Crystal & Space group & Case & Functional & Remark & Result & expt. \\
\hline
Si(100)-2×1:H, with a single H on every dimer atom & - & bis(ethylcyclopentadienyl)ruthenium adsorbed on a full inhibitor layer of butylphosphonic acid (bound by BuPO3H2 + H* → PC4H10O3* + H2; 5.1 per nm²), slab cell with a surface area of 1.18 nm² & transition-state theory on r2SCAN+rVV10 & not checked against measurements; with estimated vibrations & log10 of the rate constant for non-dissociative desorption in s⁻¹ at 150 °C 12.2 & - \\
IGZO & R3m & P_O center, ordered arrangement assumed, charge q = -1, O-site local environment: 3 × Ga, 1 × Zn & r²SCAN & - & d(P–Ga) for the 3 closest Ga atoms 2.20 angstrom; P–Ga stretching force constant for the 3 nearest Ga neighbors 12.1 eV/Å²; shortest P–In interatomic distance 2.48 angstrom; radial force constant of the shortest P–In pair 7.8 eV/Å²; shortest P–Zn interatomic distance 2.91 angstrom; radial force constant of the shortest P–Zn pair -0.2 eV/Å² & - \\
gas-phase reaction PtCpMe3 → PtMe3 + Cp & - & - & ωB97M(2)//PBE0-D3(BJ) & not checked against measurements; far from the other functionals & bond strength as the dissociation enthalpy at T = 298 K 344.0 kJ/mol & - \\
bare GaAs(111)B surface in its (2×2) phase & - & reaction H2(g) → H* + H* (dissociative adsorption) at two atoms of one trimer (bare As and bare As), lateral cell area of 1.66 nm² & transition-state theory on HSE06-D3(BJ)//r2SCAN+rVV10 & r2SCAN+rVV10 missed its lab check on barriers & log10 of the gas-surface reaction rate in s⁻¹ per free site at a reactant gas pressure of 1 Torr and 400 °C -11.1; log10 of the gas-surface reaction rate in s⁻¹ per free site at a reactant gas pressure of 1 Torr and 550 °C -8.3; log10 of the gas-surface reaction rate in s⁻¹ per free site at a reactant gas pressure of 1 Torr and 700 °C -6.3 & - \\
boron nitride & F-43m & P_i center, +3 charge state, 1 × 10²⁰ defects per cm³, excluding phonon scattering by free carriers & r2SCAN + T-matrix and Boltzmann transport & this method missed its lab check on dopants that give free carriers; the defect's scattering is probably a little low & avg. phonon-defect relaxation rate 1/τ_def (f = 3 THz) 0.98 ns⁻¹; avg. phonon-defect relaxation rate 1/τ_def (f = 4 THz) 3.5 ns⁻¹; avg. phonon-defect relaxation rate 1/τ_def (f = 6 THz) 25 ns⁻¹; avg. phonon-defect relaxation rate 1/τ_def (f = 8 THz) 150 ns⁻¹; avg. phonon-defect relaxation rate 1/τ_def (f = 12 THz) 310 ns⁻¹; avg. phonon-defect relaxation rate 1/τ_def (f = 16 THz) 220 ns⁻¹ & - \\
α-quartz SiO2 & P3221 & Ga on Si's site next to interstitial H, net spin 1 μB at charge +1 and 0 μB at charge 0 & DD-r2SCAN & from an extrapolated curve; such barriers missed their lab check, and real ones can be far lower & classical hole capture barrier at charge 0 from the configuration coordinate diagram 0.04 eV & - \\
F-substituted m-HfO2(-111), initially bare, with 5.3 O per nm² removed and 2 F added for each & - & A = 1.31 nm² per surface cell & r2SCAN+rVV10 & - & change in the vacuum level from the unmodified surface, with potentials aligned deep in the slab 1.58 eV & - \\
YWC2 & Pnma & r2SCAN-relaxed structure, b < a < c & PBEsol & - & (ρ₀λ)_a, constant mean free path 33.1 ×10⁻¹⁶ Ω m²; ρ₀λ product along b (constant mean free path approximation) 17.3 ×10⁻¹⁶ Ω m²; ρλ along the c axis at constant λ 19.1 ×10⁻¹⁶ Ω m²; constant-mean-free-path ρλ (harmonic mean over the three principal axes) 21.4 ×10⁻¹⁶ Ω m² & - \\
gas-phase reaction SiO → O + Si & - & - & a collision-limit estimate on PBE0-D3(BJ) with Lindemann falloff & not checked against measurements & log10 of the upper limit to the rate constant in s⁻¹ at 300 °C in 100 Pa of N2 -61.9 & - \\
zirconium & P6_3/mmc & - & RPBE & - & atomisation energy per atom 5.66 eV/atom & Zr (hexagonal, P63/mmc): cohesive energy = 6.25 eV per atom \\
bare W(110) & - & reaction HfCl4 → HfCl3* + Cl* at a full inhibitor layer of ethanethiol (bound by EtSH → C2H5S* + ½ H2; 6.1 per nm²), less one molecule per cell,, 1.48 nm² cell, gas at 10 Pa & transition-state theory on r2SCAN+rVV10 & not checked against measurements; from a constrained structure, not a true saddle; the top may be a constrained point on the way into the layer; with estimated vibrations & Arrhenius activation energy of the surface reaction starting from the adsorbed state at 250 °C 0.32 eV; log10(A / s⁻¹) for the reaction from the adsorbed state at 250 °C 12.1; log10(k/s⁻¹) from the adsorbed state at 250 °C 9.1; common logarithm of the rate coefficient for the reverse process (per second) at 250 °C -0.3; log10 of forward reaction events per site per second at 250 °C, disregarding the reverse reaction 0.8 & - \\
amorphous multicomponent oxide with In, Ga and Zn cations in a mole ratio of 3:1:2 & - & In atom (bonded to 5 O at 2.04 to 2.33 Å), quenched, defect-free, sample ID 3 & r2SCAN with semicore states & such values missed their lab check, which had only other elements; a learned potential made the glass & ¹¹⁵In quadrupole coupling C_Q (eQV_zz/h) -310 MHz & - \\
bare Ru(0001) surface & - & 1-hexene adsorbed, slab cell with a surface area of 1.01 nm² & transition-state theory on rev-vdW-DF2//r2SCAN+rVV10 & this method missed its lab check on desorption & Arrhenius activation energy for molecular desorption (250 °C) 1.82 eV; log10 of the rate constant for non-dissociative desorption in s⁻¹ at 150 °C -2.4; log10 of the rate constant for non-dissociative desorption in s⁻¹ at 250 °C 1.7; log10 of the rate constant for non-dissociative desorption in s⁻¹ at 350 °C 4.5; log10 of the rate constant for non-dissociative desorption in s⁻¹ at 450 °C 6.5 & - \\
an isolated pair of neutral H and Hf atoms & - & lowest electronic state found, positive if the Hf end is positive & scalar-relativistic r2SCAN & - & electric dipole moment μ(r = 1.3 Å) 0.72 D; electric dipole moment μ(r = 1.4 Å) 0.75 D & - \\
the aqueous cleavage of the Si-O bond of SiH2(OH)-OSiH3 (a cluster model of hydrogen silsesquioxane) by acid hydrolysis with H3O⁺ & - & 3 further explicit waters, etchant at 1 mol/L, associative path & DLPNO-CCSD(T)/CBS//B3LYP-D4 plus ωB97M-V/SMD solvation & this method missed its lab check; the change with temperature is unreliable; probably too high, as the hydronium must stay beside the bond & log10 of the Eyring rate constant per bond (s⁻¹) at 80 °C and 1 M etchant -1.2; log10 of the Eyring rate constant per bond (s⁻¹) at 160 °C and 1 M etchant -0.4 & - \\
the gas-phase reaction WF5(OiPr) → WF5 + OiPr & - & - & r2SCAN-D4//PBE0-D3(BJ) & not checked against measurements & bond strength as the dissociation enthalpy at T = 298 K 405.8 kJ/mol & - \\
nickel monoaluminide & Pm-3m & step edge parallel to [1-10] between (110) terraces, single-height unreconstructed steps separated by 11.4 Å terraces on (4 4 -1), edge termination ranked second in stability by PBEsol at the centre of the chemical potential window, lowest coordination number 7 on Ni, 0.5 Al atoms missing per period with respect to bulk and terraces, evaluated at the Ni site having 7 neighbours out to 2.98 Å & PBEsol & - & displacement Δz from the ideal bulk site along the outward normal of the vicinal surface -0.25 angstrom; mean bond strain with respect to the bulk crystal -5.3 %; occupied d-band center relative to the Fermi level -1.55 eV & - \\
Re at the Σ17 (530)[001] symmetric tilt grain boundary in bcc Mo & - & one solute atom per 0.87 nm² & r²SCAN & not checked against measurements & energy change on moving the solute from a substitutional site in bulk Mo to the free-surface site where cleavage leaves it 0.20 eV & - \\
H in the Σ = 5 (310) symmetric tilt boundary of fcc Cu, tilt axis [001] & - & interstitial site, solute coverage 1.24 atoms/nm² & PBEsol + Landauer transport & the same calculation in r2SCAN missed its lab check on pure metals' clean boundaries; may not be converged & change in specific resistance relative to the clean grain boundary 0.015 fΩ m²; ASR (area-specific resistance) 0.166 fΩ m²; mean electron reflectivity 16.0 %; areal Landauer conductance 0.9635 ×10¹⁵ S/m² & - \\
gas-phase reaction CH3F → CH3 + F & - & - & PBE0-D3(BJ) & not checked against measurements & heat of reaction, ΔH, at 298 K 450.9 kJ/mol; entropy of reaction at 298 K and 1 bar 131 J/(mol K) & - \\
O-vacancy defect in an a-In-Zn-O film composition of In:Zn = 2:1 (atomic) & - & 168-atom supercell, sample 7, EF at the CBM, referenced to ½O2 & HISS & a learned potential made the glass; not checked against measurements & formation energy at the most stable site in charge state +2 2.35 eV; formation energy at the most stable site in charge state 0 2.52 eV & - \\
interstitial H near the a-SiO2/a-InGaZnO4 interface in structure model 2 & - & distance to interface 2 = 0.4 Å, in a-SiO2, CN(O) = 1 at q = +1, CN(Zn) = 1 at q = -1 & r²SCAN & one site in one model; one charge is only metastable; the H stays a proton, with its electrons on the stack's own atoms; its depth differs with its charge; the same calculation in HSE06 missed its lab check & Et − Ev (+1/0), a-InGaZnO4 3.54 eV & - \\
O DB back-bonded to one Si near SiO2/Si(111), structure model 2 & - & within non-crystalline SiO2, 0.7 Å from interface no. 2 & HISS & one site in one model; shallow levels aren't counted & preferred charge state for a Fermi level at the Si valence-band edge 0.00 e; equilibrium defect charge for the Fermi level at EC of Si -1 e & - \\
boron interstitial impurity at the (111) twin interface in MnP-type NiSi & - & lowest-energy site, one solute atom per 1.14 nm² & r²SCAN & - & solute-to-nearest-Ni distance for the B solute 2.00 angstrom; solute-to-nearest-Si distance for the B solute 2.11 angstrom; Bader charge on the B solute atom -0.72 e; Voronoi volume VV of solute B 9.0 Å3 & - \\
aluminum(III) oxide & - & Al recoil, corundum structure, PKA coordinated by 6 O, 190-atom supercell at 0 K, recoil direction [1 -0.81 -0.19 -0.49], 39° from the direction to a bonded neighbor, impact parameter 0.7 Å with the Al atom 3.1 Å ahead & r2SCAN molecular dynamics & - & maximum kinetic energy of any atom other than the PKA at a recoil energy of 11.9 eV 2.0 eV; maximum kinetic energy of any atom other than the PKA at a recoil energy of 14.3 eV 2.4 eV; maximum kinetic energy of any atom other than the PKA at a recoil energy of 17.2 eV 2.7 eV; maximum kinetic energy of any atom other than the PKA at a recoil energy of 20.6 eV 3.2 eV; maximum kinetic energy of any atom other than the PKA at a recoil energy of 24.8 eV 3.5 eV; maximum kinetic energy of any atom other than the PKA at a recoil energy of 29.7 eV 4.4 eV & - \\
gaseous Zr(SiCl2F)F3 & - & - & ωB97X-D3(BJ) & - & net dipole moment 0.53 D & - \\
amorphous multicomponent oxide with In, Ga and Zn cations in a mole ratio of 5:1:6 & - & Zn atom (bonded to 4 O; 3.95 Å from the defect) at interstitial H (charge +1; as a hydroxyl; nearest metals Zn at 2.5 Å, In at 2.6 Å, In at 2.7 Å, In at 3.1 Å and Ga at 3.2 Å) & r²SCAN & such values missed their lab check; a learned potential made the glass; the sign means little, as η is near 1 & QCC C_Q for Zn-67 19.8 MHz; electric field gradient asymmetry parameter 1 & - \\
zinc-blende aluminium arsenide & - & interstitial copper diffusion, path: the lowest for long-range travel, charge +1 & r²SCAN & not checked against measurements & migration energy ΔEm 0.38 eV; migration volume (positive if pressure raises the barrier) -0.7 Å3; dE_m/dε for in-plane biaxial strain, (001) plane (ε > 0 in tension) 4 meV/%; lowest (signed) strain coefficient of the migration energy among orientations, under uniaxial tension along [110] 1 meV/%; max. dE_m/dε over orientations (uniaxial stress ∥ [110], tensile ε > 0) 3 meV/% & - \\
TiN(001)/m-HfO2(010)/TiN(001) stack & - & Ti vacancy (in the electrode's outer plane; nearest its centre are N at 2.1 Å, N at 2.2 Å and N at 2.2 Å) in a stack & PBEsol on r2SCAN geometries & atoms' shifts narrowly missed their lab check; one small model of the interface; the stack has a lower, rebuilt form & defect-induced N 1s BE shift in the initial-state approximation (one atom, 2.1 Å from the defect center) -0.52 eV; initial-state N 1s BE shift due to the defect for the atom with the lower of 2 distinct values 2.2 Å from its center -0.61 eV; defect-induced initial-state N 1s binding-energy shift for one atom 2.2 Å from the defect center (higher-valued of 2 site types at that distance) -0.51 eV; defect-induced N 1s BE shift in the initial-state approximation (one atom, 2.3 Å from the defect center) -0.60 eV; defect-induced N 1s BE shift in the initial-state approximation (one atom, 2.4 Å from the defect center) -0.43 eV; defect-induced Ti 2p BE shift in the initial-state approximation (one atom, 2.7 Å from the defect center) 0.15 eV & - \\
crystalline germanium (Fd-3m) with 2.0×10²⁰ cm⁻³ of nitrogen impurities occupying 0.463% of the lattice sites & - & periodic arrangement of neutral dopant atoms, undoped bulk r2SCAN cell dimensions, without spin-orbit coupling, E_CBM evaluated at L & TASK on r2SCAN geometries & not checked against measurements; the band edge that is followed isn't the host's outermost in this method & calculated doping-induced change in the separation of the host-like conduction and valence band edges 0.044 eV & - \\
bare, unpassivated (100) TiN & - & Si atom (in H9NSi3; bonded to 4 H and N, and to N of the surface) of reacted trisilylamine (rearranged), coverage = 0.86/nm2 & r2SCAN ΔSCF on r2SCAN+rVV10 geometries & not checked against measurements; other products may be lower & chemical shift of the silicon 2p3/2 binding energy relative to silicon bound to 3 H and N in SiH3(NSi2H6) vapour, after adding the work function that the surface has before adsorption -2.95 eV; initial-state part of the Si 2p3/2 shift (relative to Si bonded to 3 H and N in gaseous SiH3(NSi2H6), after adding the adsorbate-free surface's work function) -0.27 eV; final-state (screening) part of the Si 2p3/2 shift (relative to Si bonded to 3 H and N in gaseous SiH3(NSi2H6), after adding the adsorbate-free surface's work function) -2.68 eV & - \\
amorphous Ga2O3 & - & O atom (bonded to 3 Ga; 3.17 Å from the defect) at interstitial H (charge -1; as a hydroxyl; nearest metals Ga at 2.4 Å, Ga at 2.5 Å, Ga at 2.5 Å, Ga at 2.6 Å and Ga at 2.7 Å) & r²SCAN & such values missed their lab check; a learned potential made the glass; metals trap two of the electrons, and in HSE06 such forms are almost never as stable as charge +1; includes a lasting rearrangement of the glass & ¹⁷O quadrupole coupling constant (C_Q) 5.08 MHz; electric field gradient asymmetry parameter 0.44 & - \\